Simulation summary

YbAu₃B₂ (space group P6/mmm), constrained to the YbRh₃B₂ lattice by SG4 -> density of states within about 0.2 eV of the Fermi level 0.370 states/eV per atom
WRe₃P₆Sb₂ (space group Cm) by OFR2 -> calculated band gap 0.00 eV